Computed values

rutile GeO2 (P42/mnm), (100) surface, 8.9 Å film; DFT (r2SCAN); IP 8.9 eV
CoNiCu(100) (I4mm), 4.9 Å thick film; DFT-PBEsol; work function φ 4.5 eV
TaC, (11-20) film, about 11 Å thick, with Ge for the outermost C; DFT-PBEsol; work function φ 4.8 eV
TaNbC2 (P-6m2); DFT-PBEsol; C13 142.5 GPa; C33 759.2 GPa; C44 66.42 GPa
BiSbSe2Te (R3m), sheet, 1 layer thick; PBE+D3(BJ); electron affinity 4.7 eV
AuAgIn(110) (F-43m), 6.8 Å thick film; DFT-PBEsol; surface energy σ 0.8 J/m2
diniobium carbide (Nb2C) (Pnma); DFT-PBE; calculated bandgap 0.0 eV [lab value: NbC0.5 (alloy, orthorhombic): band gap 0 eV (a metal, no gap)]
KLaTi2O6 (P4/mmm), neutral point defect V_K, 40-atom simulation cell; vdW-DF2 (remark: doubtful); M_tot per cell 0.263 μB; maximum site-projected spin moment 0.023 μB
L12 PtNi3(111), 4.2 Å thick film; DFT (LDA); work function φ 5.5 eV
SnGeTe2 (P4/mmm), (110) surface, 12.2 Å film; hybrid DFT (HSE06); calculated bandgap 0.7 eV
NiPS3 (C2/m), neutral P-on-Ni antisite, 30-atom cell, from the pure elements; PBE+D3(BJ); defect formation energy 1.7 eV
Janus PtSSe (P3m1), sheet, 1 layer; DFT (LDA); cleavage energy 0.4 J/m2
alpha-lead fluoride(010), 7.7 Å thick film; DFT (LDA); IP 6.9 eV
Mg2ZnO3, (10-10) film, ~10 Å thick ({211} of the parent cubic lattice); PBE+D3; electron affinity 4.0 eV
Ga2PAs (P3m1), (11-20) surface, 7.8 Å film; DFT-PBE; IP 5.4 eV
LiZn, (111) film, ~14 Å thick; DFT-PBE; calculated bandgap 0.0 eV
ordered Ta0.5Nb0.5As0.25P0.75 (C2); vdW-DF-cx (remark: doubtful: it includes the strain energy of another functional's geometry); formation energy from the elements -0.9 eV/atom
ordered GaAl0.5In0.5O3 (Cm); MACE-MPA-0 (machine-learned potential); shear sound speed (polycrystalline) 3.447 km/s; Debye temperature Θ_D from the average sound velocity 506.7 K
tantalum disilicide (TaSi2) (I4/mmm), (001) face, 4.1 Å thick film; DFT-PBEsol; work function φ 4.4 eV [lab value: TaSi2 (P6222): work function 4.71 eV (298 K)]
Ta2AsPO10 (C2); r2SCANh; calculated bandgap 5.0 eV
TaWMoS6 (Cm), sheet, 1 layer; rVV10; cleavage energy 0.5 J/m2
Mg7Al (P-6m2), neutral point defect V_Mg (site 3 of 3), 48-atom simulation cell; DFT-PBEsol; DOS within ~0.4 eV of E_F 0.411 states/eV per atom
WC-type molybdenum phosphide(11-20), 11.4 Å thick film; DFT-PBE; surface energy σ 2.4 J/m2
In3Al2GaN6 (P31m), neutral point defect V_In, 36-atom simulation cell; DFT-PBEsol; avg. 1NN radial relaxation around the defect (+ outward, − inward) 0.049 Å; largest atomic shift in the host crystal 0.229 Å
K2CaC2O6 (R-3m), Sr substituting for K, 1 in 8; DFT-PBEsol (remark: doubtful: it includes the strain energy of another functional's geometry); ΔE_sub 0.9 eV
KHg2(110) (Imma), 4.3 Å thick film; DFT-PBEsol; DOS within ~0.2 eV of E_F 0.574 states/eV per atom
Nb6AlSn (Pm-3); PET-MAD-S 1.6 (machine-learned potential); atomic volume 18 A^3/atom
In2AlAs3 (I-4m2), neutral point defect V_In, 30-atom host supercell, chemical potentials taken from the elemental phases; SevenNet-0 (machine-learned potential); defect formation energy 1.8 eV
HfZrCN (Pmn21), neutral point defect C_i, 32-atom simulation cell; DFT-PBE; DOS within ~0.4 eV of E_F 0.274 states/eV per atom
ordered Hg0.5Mg0.5Se (P63mc), point defect Te_Se (next to 1 Hg and 3 Mg), 1-in-16 replacement; MACE-MPA-0 (machine-learned potential); ΔE_sub 0.5 eV
WTi3Si4 (Pmm2), neutral point defect Si_Ti (site 3 of 3), biaxially strained by -0.5% in (001) (hexagonal {10-10}), supercell of 32 atoms, referenced to the elemental phases; PET-OMat-S (machine-learned potential); defect formation energy 2.1 eV
Ge2TeSe (Pm); DFT-PBEsol; modulus of rigidity (Hill average) 30.18 GPa; Young's modulus E in the Hill approximation 73.92 GPa; ΔE_mix vs. R3m GeTe and R3m GeSe 21.86 meV per atom; Voigt-Reuss-Hill Poisson ratio ν_VRH 0.225; v_L (polycrystal) 3.763 km/s; shear sound speed (polycrystalline) 2.242 km/s